Computed values

formula  space group  method  formation energy [eV per atom]
ScLiZnAl  No. 216  RPA@r²SCAN  -0.28
AlSiTe  No. 166  r²SCAN+rVV10  -0.29